Compound & Space group & Theory & Remark & Bulk modulus [GPa] \\
\hline
Ag$_2$Pd$_3$Zn & P4/mmm, tetragonal & HSE12 & doubtful: it relaxed to a cell whose proportions differ from the given one's by over 8% & 127 \\